First-principles data

Within r2SCAN+rVV10, Mg4BAsSe4 (Cmc21) (no spin) is found to have a ΔEf of -1.10 eV/atom. TaFe2Rh (P4/nmm) was studied in r2SCAN, where its ΔEf equals -0.24 eV/atom. Ca5VP4 (Cm, no. 8) was studied in r2SCAN, where its maximum magnetic moment on an individual atom equals 0.99 μ_B, its volume magnetization μ0M equals 0.00 T and its Fermi-level spin polarization magnitude equals 0.00 %. Within r2SCAN, ZrWOs (Imma, no. 74) is found to have a compression modulus of 250 GPa.